Calculated properties

D022 TiAl₃ by DFT (r2SCAN) (remark: without LO-TO splitting) -> maximum zone-center phonon frequency (no LO-TO splitting) 361 cm^-1
TiTaVC2 [R3m] by DFT-PBEsol (remark: without LO-TO splitting) -> maximum zone-center phonon frequency (no LO-TO splitting) 684 cm^-1
Au1 In2 [#225] by DFT-PBEsol (remark: without LO-TO splitting) -> maximum zone-center phonon frequency (no LO-TO splitting) 120 cm^-1
Al2 In1 Sb3 [#119] by DFT-PBEsol (remark: without LO-TO splitting) -> maximum zone-center phonon frequency (no LO-TO splitting) 322 cm^-1
Ga1 In1 N2 [#166] by PET-OMAD-S (machine-learned potential) (remark: without LO-TO splitting) -> maximum zone-center phonon frequency (no LO-TO splitting) 532 cm^-1
Ge1 Mg1 N2 [#166] by DFT-PBEsol (remark: without LO-TO splitting) -> maximum zone-center phonon frequency (no LO-TO splitting) 670 cm^-1
cubic ReO₃, 5 GPa by MACE-MPA-0 (machine-learned potential) (remark: without LO-TO splitting) -> maximum zone-center phonon frequency (no LO-TO splitting) 745 cm^-1
Ir1 Sc1 Si3 [#107] by DFT (r2SCAN) (remark: without LO-TO splitting) -> maximum zone-center phonon frequency (no LO-TO splitting) 459 cm^-1